* Fe1 Nb1 Te4 (space group P2/m): DFT (PBE) electronic density of states near the Fermi level (within about 0.2 eV) 0.533 states/eV per atom, spin polarization near EF -31.92 %, maximum site-projected spin moment 0.951 Bohr magnetons
* ZrTi2N3 (space group Immm), -0.5% biaxial strain in the (001) plane: r²SCAN+rVV10 electronic density of states near the Fermi level (within about 0.2 eV) 0.409 states/eV per atom